Simulation summary

[HSE] Hf1 Pb1 S4 Tl2 in C2/c, neutral native S interstitial, supercell of 32 atoms: calculated largest eigenvalue gap in the neighborhood of the Fermi level = 1.699 eV, calculated energy gap between occupied and unoccupied states = 1.699 eV
[MVS] CrNi2 in I4/mmm, (001) surface, 16.0 Å film: electron work function = 4.49 eV
[MACE-MPA-0 (machine-learned potential)] Nb1 S1 Se2 Sn2 Te3 in Cm (remark: doubtful: it includes the strain energy of another functional's geometry): energy relative to the composition-weighted average of NbSn2S4Se2 and NbSn2Te4Se2 in their C2/m forms = -21.61 meV atom⁻¹
[r2SCAN+SOC] Ni2Sn3 in P63/mmc, neutral Ni vacancy, 30-atom cell, Sn-rich: formation energy E_f = 0.63 eV
[HSE] Ge6 Ta2 Ti1 (001) surface in C222, 13.5 Å thin film: calculated bandgap energy = 0.00 eV
[PET-MAD-S 1.6 (machine-learned potential)] Cd1 Hg4 S5 (010) surface in Cm, 6.2 Å thin film: surface energy γ = 0.32 J m⁻²
[HSE06+D3] Hf1 Se4 Sn1 in P2_1/m, atomically thin sheet, 2L: ionisation energy = 6.37 eV
[GGA-PBEsol] Ba1 Ga1 Pd1 Sr1 (11-20) surface in R3m, 8.9 Å thin film: density of states N(E) averaged over approximately E_F ± 0.2 eV = 0.872 states/eV per atom
[r2SCAN+rVV10] HfSn2PtS8 in P3m1, Br substituting for S (site 6 of 8), 1 in 24 (remark: doubtful: the moment doesn't fit the electron count, so bands are partly filled on this k-mesh): net spin magnetic moment per cell = 0.604 μ_B, highest spin moment of any atom = 0.055 μ_B
[r2SCAN+D3(BJ)] Pt4 S1 Se5 Te2 in Pm (remark: doubtful): density of states N(E) averaged over approximately E_F ± 0.4 eV = 0.252 states/eV per atom
[PET-OMAD-S (machine-learned potential)] Mo2 Se3 Te5 W2 in P3m1, neutral Te vacancy (site 1 of 5), 36-atom cell, μ_i = μ_i(pure element) (remark: doubtful: it includes the strain energy of another functional's geometry): formation energy E_f = 2.55 eV
[GGA-PBEsol] HfAg, (001) film, about 13 Å thick, with Ti for the outermost Hf: density of states N(E) averaged over approximately E_F ± 0.2 eV = 0.720 states/eV per atom, spin polarization near E_F = 39.24 %, highest spin moment of any atom = 1.046 μ_B
[r2SCAN+D3(BJ)] Bi2 Sb4 Se1 Te8 in P3m1, neutral Cu at an interstitial site, 45-atom cell, μ_i = μ_i(pure element): formation energy E_f = 1.02 eV
[HSE] C2 Hf2 N3 Ti3 in R-3m, neutral C vacancy, supercell of 40 atoms: density of states N(E) averaged over approximately E_F ± 0.4 eV = 0.269 states/eV per atom
[HSE] Au5 Pd4 (100) surface in I4/mmm, 4.3 Å thin film (remark: doubtful): density of states N(E) averaged over approximately E_F ± 0.2 eV = 0.331 states/eV per atom
[r2SCAN+rVV10] F4 Li1 Mn1 in P2_1/c: net magnetic moment μ = 0.67 Bohr magnetons per atom